Simulation summary

Sn4O9P2 (space group I-42d, tetragonal) | r2SCAN+rVV10 | magnetic moment 0.00 μB/atom
IrGa3TeS2 (space group Cm, monoclinic) | DFT-HSE06 | calculated smallest direct band-gap energy E_g,dir 2.38 eV
ScAlB4 (space group Pbam) | DFT-r2SCAN | formation energy per atom -0.54 eV per atom
NbSeS (space group P-3m1, trigonal) | r2SCAN+rVV10 (remark: the magnetic order is undecided) | magnetic moment 0.28 μB/atom
ScTc3C (space group Pm-3m) | DFT-r2SCAN | magnetic moment 0.47 μB/atom
LiNbO3-type ZnTiO3 (space group R3c) | r2SCANh | calculated energy gap 4.24 eV [measured: ZnTiO3 (R-3): band gap 3.1 eV]
PtBa (space group P63/mmc, hexagonal) | DFT-r2SCAN | hyperbolic window width ΔE 0.18 eV | CIELAB chroma 6 | lightness index L* 63 | CIELAB a* 3 | CIELAB b* -5 | minimum principal-axis plasma energy ħω_p,min 2.23 eV
InTe (indium(II) telluride) (space group P63/mmc, hexagonal) | a calculation of effective masses (r2SCAN on LDA's structure, without spin-orbit coupling) | electron effective mass in the lightest direction 0.23 mₑ | largest principal value of the conduction-band effective mass tensor 0.29 mₑ | conduction-band density of states effective mass 0.60 mₑ | interband spacing to the next-higher band at the electron band edge 0.58 eV | smallest vertical gap to the next band up among states near the conduction band edge 0.47 eV | ⟨m_h*⟩ 0.25 mₑ [measured: InTe (tetragonal, I4/mcm): electron mass 0.09 m_e, hole mass 0.26 m_e]
Pd2BaSi (space group Pmmn, orthorhombic) | DFT-r2SCAN | calculated energy gap 0.00 eV
GaS (space group C2/m) | r2SCAN+D4 (remark: without LO-TO splitting) | maximum zone-center phonon frequency (no LO-TO splitting) 366 cm-1 [measured: GaS (β, P63/mmc): highest zone-centre phonon 360.7 cm⁻¹ (293 K, A1g, Raman-active modes, Raman scattering)]
PdSiSe3 (space group C2/m, monoclinic) | r2SCAN+rVV10 | frequency of the lowest-lying optical mode 35 cm-1 | highest phonon frequency at Γ with the non-analytical term correction 467 cm-1 | total width of the hyperbolic bands 49 cm-1 | lowest polar phonon frequency 348 cm-1
BiIBrCl (space group Pnma, orthorhombic) | r2SCAN+D3 | calculated energy gap 2.74 eV
ZrLiSb (space group P63/mmc, hexagonal) | DFT-r2SCAN | formation energy per atom -0.59 eV per atom
RhTcTi2 (space group Fm-3m, cubic) | DFT-r2SCAN | r2SCAN electron-phonon resistivity at 300 K in the lowest-resistivity direction 8.94 μΩ·cm | resistivity anisotropy ρ_max/ρ_min (r2SCAN) 1 | phonon contribution to the resistivity at 77 K (Ziman formula, r2SCAN meta-GGA) 0.85 μΩ·cm | r2SCAN phonon-limited TCR at 300 K 0.393 % per K | Drude mean free time of electrons at 300 K from the r2SCAN functional 36.0 fs | intraband plasma energy at the r2SCAN level 3.90 eV
K3Ta3O12B2 (space group P-62m, hexagonal) | DFT-r2SCAN (remark: without LO-TO splitting) | maximum zone-center phonon frequency (no LO-TO splitting) 1338 cm-1
AlOCl (space group Pmmn) | DFT-HSE06 | calculated smallest direct band-gap energy E_g,dir 7.61 eV
anti-Ruddlesden–Popper Ca4As2O | DFT-HSE06 | magnetic moment 0.00 μB/atom
RhCs3ClF5 (space group P21/m, monoclinic) | r2SCAN+rVV10 | formation energy per atom -2.51 eV per atom
HgMg2 (space group Pmma, orthorhombic) | DFT-r2SCAN | mass per unit volume 6.57 g/cm^3 | cohesion energy 1.46 eV per atom | DOS at the Fermi level 0.345 per eV per atom
MoSBr (space group F-43m) | r2SCAN+rVV10 | magnetic moment 0.00 μB/atom
Rh3H5 (space group I-4m2) | DFT-r2SCAN | mass per unit volume 8.96 g/cm^3 | energy relative to the most stable decomposition products 39 meV atom⁻¹ | cohesion energy 3.48 eV per atom | DOS at the Fermi level 0.42 per eV per atom
Pb2GaF7 (space group Fm-3m) | DFT-HSE06 | calculated smallest direct band-gap energy E_g,dir 1.24 eV
HgTl2S2 (space group Pbca, orthorhombic) | DFT-r2SCAN | average volume per atom 31.4 Å^3/atom
ZrSe2 (zirconium(IV) selenide) (space group P-3m1, trigonal) | HSE06+D3 | formation energy per atom -1.54 eV per atom
ordered Na0.5Li0.5AsSe2 (space group Pc, monoclinic) | DD-RSH-CAM with spin-orbit coupling | calculated energy gap 1.65 eV
CaMg2As2 (space group P-3m1) | r2SCAN+rVV10 | magnetic moment 0.00 μB/atom
AlNaSiS4 (space group I-4, tetragonal) | DFT-r2SCAN | mass per unit volume 2.16 g/cm^3
Cd2SiTe4 (space group I-4) | G0W0@r2SCAN | lowest direct E_g^QP (G0W0 from r2SCAN) 2.10 eV | difference between the direct and fundamental band gaps (G0W0 from r2SCAN) 0.00 eV
InZrTe2 (space group P-6m2) | DFT-r2SCAN (remark: the magnetic order is undecided) | magnetic moment 0.22 μB/atom
ZnNiSb (space group F-43m, cubic) | DFT-PBEsol | electron-phonon resistivity at 300 K 7.7 μΩ·cm
CoSbTe (space group P213, cubic) | DFT-r2SCAN | average volume per atom 20.3 Å^3/atom
NbYGeH (space group I4/mmm, tetragonal) | DFT-PBEsol | resistivity of a square wire of width 8 nm at 300 K 31.2 μΩ·cm